With MS-B86bl, we obtain for CoZrGe (Pnma, no. 62) an electronic DOS in a window of about ±0.4 eV centered on the Fermi energy of 0.676 states/eV per atom.